DFT results

- SrPb<sub>3</sub>S<sub>4</sub> (R-3m), -1% uniaxial strain along [1-100]: Hartree-Fock+SOC energy relative to the unstrained cell 0.647 meV/atom, uniaxial stress, positive in tension -0.704 GPa
- Ag<sub>2</sub>HgPbS<sub>2</sub>Te<sub>2</sub> (Fmm2): r2SCAN meta-GGA energy of formation -0.1 eV per atom
- ScCdAg<sub>2</sub> (P4mm): r2SCAN meta-GGA resistivity from phonons at 300 K (in the basal plane) 21.81 μΩ cm, resistivity from phonons at 300 K (along c) 20.71 μΩ cm, electron-phonon coupling constant λ 0.403, electrons' mean free path at 300 K 5.997 nm
- BaRuRhP2 (I-4m2): DFT (PBEsol) energy of formation -1.0 eV per atom
- CsAgCdO<sub>2</sub> (C2/m): DFT (PBEsol) mean electron mass 0.39 electron masses
- MoAs (P-6m2): r2SCAN meta-GGA volume 16 Å³ per atom
- W<sub>3</sub>VC<sub>4</sub> (Cmm2): DFT (PBEsol) elastic Debye temperature 647.8 K
- Sr<sub>2</sub>PdCuN (P4/mmm): DFT (PBEsol) bulk modulus 69 GPa
- Pt<sub>3</sub>Al (Pm-3m), -0.8% biaxial strain in the (110) plane: HSE06 hybrid DFT volume 14 Å³ per atom
- RbBe<sub>2</sub>F<sub>5</sub> (C2): HISS calculated smallest direct gap 10.52 eV
- Zr2WMo (P4mm): r2SCAN meta-GGA energy of formation 0.1 eV per atom
- La<sub>4</sub>Ni<sub>3</sub>PtZn<sub>2</sub> (Cm): PET-OMat-S (machine-learned potential) shear modulus (Hill average) 19.40 GPa, Young's modulus (Hill average) 53.55 GPa, highest zone-centre vibration of the computed cell 173.8 cm⁻¹, energy of mixing from La2Ni2Zn and La2Pt2Zn in the Immm structure -1.950 meV/atom, Poisson's ratio (Hill average) 0.380, longitudinal speed of sound in a polycrystal 3.486 km/s